Simulation summary

TaN (P-62m), dissolved Ge, rich limits set by the pure elements or spontaneous vacancies, ignoring other compounds by RPBE on r²SCAN geometries (remark: not checked against measurements; may not be converged with the cell's size; this route is in doubt) -> activation energy for interstitial diffusion at equilibrium under Ta-rich conditions, referenced to the most stable site 7.60 eV, activation energy for interstitial diffusion at equilibrium under N-rich conditions, referenced to the most stable site 9.56 eV
IrSi (#62), Mo impurity, element-rich limits at μ$_i$ = μ$_i$(pure element) or where a vacancy formation energy reaches zero, other compounds neglected by RPBE on r²SCAN geometries (remark: not checked against measurements) -> activation energy for interstitial diffusion at equilibrium under Ir-rich conditions, referenced to the most stable site 3.29 eV, activation energy for interstitial diffusion at equilibrium under Si-rich conditions, referenced to the most stable site 4.28 eV
MoP (P-6m2), dissolved Ga, rich limits set by the pure elements or spontaneous vacancies, ignoring other compounds by RPBE on r²SCAN geometries (remark: not checked against measurements) -> activation energy for interstitial diffusion at equilibrium under Mo-rich conditions, referenced to the most stable site 6.03 eV, activation energy for interstitial diffusion at equilibrium under P-rich conditions, referenced to the most stable site 4.77 eV
NbSi$_2$ (#180), Be impurity, element-rich limits at μ$_i$ = μ$_i$(pure element) or where a vacancy formation energy reaches zero, other compounds neglected by r2SCAN (remark: not checked against measurements) -> activation energy for interstitial diffusion at equilibrium under Nb-rich conditions, referenced to the most stable site 3.02 eV, activation energy for interstitial diffusion at equilibrium under Si-rich conditions, referenced to the most stable site 2.22 eV
CoSi$_2$ (#225), Cd impurity, element-rich limits at μ$_i$ = μ$_i$(pure element) or where a vacancy formation energy reaches zero, other compounds neglected by PBEsol on r²SCAN geometries (remark: not checked against measurements) -> activation energy for interstitial diffusion at equilibrium under Co-rich conditions, referenced to the most stable site 4.08 eV, activation energy for interstitial diffusion at equilibrium under Si-rich conditions, referenced to the most stable site 3.68 eV
N$_3$Nb$_4$ (#139), Si impurity, element-rich limits at μ$_i$ = μ$_i$(pure element) or where a vacancy formation energy reaches zero, other compounds neglected by PBEsol on r²SCAN geometries (remark: not checked against measurements) -> activation energy for interstitial diffusion at equilibrium under Nb-rich conditions, referenced to the most stable site 3.77 eV, activation energy for interstitial diffusion at equilibrium under N-rich conditions, referenced to the most stable site 5.67 eV
W (#223), Pd impurity by optB86b-vdW on r²SCAN geometries (remark: the same calculation in r2SCAN missed its lab check) -> Q$_{int}$ (equilibrium, from the most stable site) 7.08 eV